First-principles data

Q: What does r2SCAN+rVV10 shifted to the HSE06 gap give for C18H14N2O3 [P-1]?
A: The onset of direct absorption at 1 per μm is 3.48 eV, the theoretical onset above band gap is 0.01 eV, the onset of direct absorption at 10 per μm is 3.50 eV, the direct absorption at 589 nm is 0.00 per μm and the efficiency of an ideal solar cell 0.5 μm thick by direct absorption is 1.4 %.

Task: estimate the r2SCAN+rVV10 result for KNaCe2S4 [Imma].
Answer: quadrupole coupling size (Na) 0.409 MHz and highest NQR line (Na) 0.207 MHz

Q: What does r2SCAN give for TmAgSn [P63mc]?
A: The energy of formation is -0.62 eV/atom.

Q: What does r2SCAN+U give for Na3UI2Br6 [C2/m]?
A: The field gradient Vzz (I) is 8.79 ×10²¹ V/m², the field gradient's asymmetry (I) is 0.67, the quadrupole coupling size (I) is 146 MHz and the highest NQR line (I) is 40.9 MHz.

Task: estimate the r2SCAN result for CaHfRh4Si4 [P4/mmm].
Answer: colour CIELAB (L*) 78, colour CIELAB (a*) -3, colour CIELAB (b*) 11 and colour CIELAB (C*) 11

Q: What does r2SCAN give for BaMgPt2Sn [I-4m2]?
A: The wavelength (dip in reflectance) is 480 nm and the reflectance (dip in reflectance) is 38 %.

Q: What does r2SCAN shifted to the HSE06 gap give for LiLa2US6 [P21/c]?
A: The refractive index at long wavelengths is 2.45, the electronic permittivity is 6.00, the refractive index at 589 nm is 2.58, the birefringence at long wavelengths is 0.040, the birefringence at 589 nm is 0.044 and the Abbe number is 14.

Task: estimate the r2SCAN+rVV10 shifted to the HSE06 gap result for LaBiTe [Pnma].
Answer: refractive index at long wavelengths 4.04, electronic permittivity 16.3, refractive index at 589 nm 4.84, birefringence at long wavelengths 0.599, birefringence at 589 nm 1.398 and onset of direct absorption at 1 per μm 1.06 eV

Q: What does r2SCAN give for BaCuAs2 [Cmcm]?
A: The mean interband ε2 from 800 to 2500 nm is 13.

Task: estimate the r2SCAN result for Pd7Bi2 [P42/mnm].
Answer: states at the Fermi level per eV per atom of its element (Pd 4d) 0.39, states at the Fermi level per eV per atom of its element (Bi 6s) 0.14 and states at the Fermi level per eV per atom of its element (Bi 6p) 0.41

Task: estimate the r2SCAN result for Sr3La3Zn2RuO12 [Cm].
Answer: net moment 0.00 μB/atom

Task: estimate the HSE06 result for (O2)Sb(Cl2)F6 [P-1].
Answer: theoretical least direct gap 2.10 eV and theoretical band gap with spin-orbit coupling 2.09 eV

Q: What does r2SCAN give for Ag2Nb3AsS6 [Amm2]?
A: The mean Bader basin volume (Ag) is 21.8 Å³, the mean Bader basin volume (Nb) is 12.8 Å³, the mean Bader basin volume (As) is 25.2 Å³ and the mean Bader basin volume (S) is 20.6 Å³.

Q: What does r2SCAN give for V7Cr [I4/mmm]?
A: The hydrostatic bulk modulus is 164 GPa.

Q: What does r2SCAN+U give for YPu2F8 [C2/m]?
A: The sizes of spin moments (with spin-orbit coupling, Pu) is 4.63 μB and the net spin moment (with spin-orbit coupling) is 10.73 μB per formula unit.

Task: estimate the r2SCAN result for La5Sn3I [P63/mcm].
Answer: interband ε2 (3 eV) 10 and interband ε2 (5 eV) 7.5

Task: estimate the r2SCAN result for Nb2WFe [P4/mmm].
Answer: mean interband ε2 from 800 to 2500 nm 39

Task: estimate the r2SCAN+rVV10 result for Rb2TlNbS4 [I-4].
Answer: volume 33.2 Å³/atom

Task: estimate the r2SCAN+rVV10 result for Cs2NaAlP2 [Ibam].
Answer: electrons per atom (filled shells, Cs 5p) 5.9, band centre from the valence band top (filled shells, Cs 5p) -9.54 eV, electrons per atom (filled shells, Al 3p) 1.9, electrons per atom (filled shells, P 3p) 4.5 and band centre from the valence band top (filled shells, P 3p) -1.37 eV

Task: estimate the r2SCAN+rVV10 result for RbPdHCl6 [P-1].
Answer: energy above hull 58 meV/atom, cohesive energy 2.71 eV/atom and density 2.98 g/cm³

Q: What does r2SCAN+rVV10 give for LaCm3O4Br4 [Amm2]?
A: The mean electron mass is 1.70 m_e.

Task: estimate the r2SCAN result for ScCo2NiC [P4/mmm].
Answer: mean Bader basin volume (Sc) 10.0 Å³, mean Bader basin volume (Co) 12.7 Å³, mean Bader basin volume (Ni) 12.8 Å³ and mean Bader basin volume (C) 8.9 Å³

Task: estimate the r2SCAN result for Ti2VPt5 [Ibam].
Answer: theoretical band gap 0.00 eV

Task: estimate the r2SCAN result for La11Ni4Al9 [Cmmm].
Answer: field gradient Vzz (Ni) 8.85 ×10²¹ V/m², field gradient's asymmetry (Ni) 0.59, quadrupole coupling size (Ni) 34.7 MHz and highest NQR line (Ni) 18.3 MHz